{"compound": "Cu2SiSe3", "space_group": "Cc", "method": "r2SCAN+rVV10", "enthalpy of formation [eV atom⁻¹]": -0.34}
{"compound": "Ag₃Mg₂TaO₆", "space_group": "C2/m, #12", "method": "r2SCAN", "volume [Å³ per atom]": 12.9}
{"compound": "Ruddlesden-Popper Sr₂HfO₄", "space_group": "I4/mmm, #139", "method": "r2SCAN", "bulk modulus B [GPa]": 133}
{"compound": "Cs2CaHf11N16", "space_group": "P-3m1", "system": "(0001) surface", "method": "r2SCAN", "E_surf [J/m²]": 0.23}
{"compound": "aluminum-doped 4H-SiC with a doping concentration of 10^19.6 cm⁻³, grown at 1950 °C, an anion share of 0.5 and a hydrogen pressure of 10^−1 bar", "method": "HSE06 defect energies in mass action", "remark": "hydrogen from H2 or its compound with the anion, whichever gives it the lower chemical potential; in holes, at the solubility limit", "base-10 logarithm of the doping limit per cm³": 18.81}
{"compound": "hexagonal 4H-SiC with Al at a doping level of 10^18.3 cm⁻³ (growth conditions: 1700 °C, anion share 1)", "method": "VASP (PBEsol with hybrid band edges)", "log10 of the free hole concentration p in cm⁻³": 16.09, "log₁₀ of the concentration of compensating charges in cm⁻³": 13.82, "base-10 logarithm of the equilibrium solubility in cm⁻³": 19.64, "supersaturation (μ − μ_sat) [eV]": -0.941}
{"compound": "Ta₄N₅", "space_group": "I4/m, #87", "system": "(100) surface", "method": "r2SCAN+rVV10", "WF [eV]": 3.81}
{"compound": "T2-MgAl2C2", "space_group": "P-3m1", "method": "r2SCAN", "enthalpy of formation [eV atom⁻¹]": -0.19}
{"compound": "Pt₂Au", "space_group": "Fd3̄m, #227", "system": "(111) surface", "method": "PBE", "E_surf [J/m²]": 0.93}
{"compound": "Li₃LuI₆", "space_group": "C2, #5", "method": "r2SCAN+rVV10", "enthalpy of formation [eV atom⁻¹]": -1.42}
{"compound": "H|Si3|Cl at −1% strain with 16×10¹² electrons per cm²", "method": "VASP (PBE, rigid bands)", "Stark shift ΔE_g [meV]": -48, "V_G [V]": 2.25, "capacitive equivalent oxide thickness (CET) [nm]": 1.72}
{"compound": "LiBiO₂", "space_group": "Ibam, #72", "system": "(100) surface", "method": "HSE06, with the vacuum from r2SCAN+rVV10", "HSE06 ionization potential of the most stable surface [eV]": 5.55, "E_vac − E_C (HSE06) [eV]": 2.35}
{"compound": "PtPb", "space_group": "P63/mmc", "system": "(10-10) surface", "method": "PET-MAD", "transition-state energy E_TS for dissociative adsorption of H₂S (ML force field for both relaxation and energies) [eV]": -0.20, "E_ads(H₂S, molecular) (MLIP energies and geometries) [eV]": -0.46, "dissociative adsorption energy of H₂S with fragments on neighboring sites, relaxed and evaluated with a machine-learned potential [eV]": -1.33}
{"compound": "Na₂SrCl₄", "space_group": "Pbam, #55", "method": "r2SCAN+rVV10", "magnetic moment [μ_B/atom]": 0.00}
{"compound": "V₃SiN", "space_group": "Cmcm, #63", "system": "(130) surface", "method": "RPBE", "adsorption energy of intact N₂ (RPBE) [eV]": -0.26}
{"compound": "10^18.35 cm⁻³ P-doped GaSe from growth at 900 °C and anion share 1", "method": "HSE06 defect energies in mass-action equilibrium", "log10 of the free hole concentration p in cm⁻³": 15.92, "log₁₀ of the concentration of compensating charges in cm⁻³": 15.67}